Calculated properties

| crystal | case | theory | remark | average adsorption energy E_ads per H2O molecule, referenced to the clean slab (negative if favourable) [eV] |
|---|---|---|---|---|
| substrate-free ZrO2 film 6 cation layers thick, cut parallel to the (110) plane of the tetragonal P42/nmc crystal | indexed on a 3.6 × 3.6 × 5.2 Å cell, with 1 H2O taken up on each face per 26 Å² cell | HSE06 on r2SCAN+rVV10 geometries | the same calculation in r2SCAN+rVV10 missed its lab check; the bare film is only metastable; it may have no barrier to the lower form; only metastable | -1.658 |